r²SCAN+rVV10 predicts that Y₂Se₂S (Pnma) has a density ρ of 5.23 g/cm3, an energy relative to competing phases of 19 meV/atom and an E_coh of 5.69 eV/atom.
r²SCAN+rVV10 gives LiHg₂InTe₄ (I4̄2m) a bulk modulus of 34 GPa.